Computed values

Calculations on orthorhombic Ag₆CuPt₇ (space group Amm2) with PBEsol yield a mean atomic volume of 15.4 Å³/atom.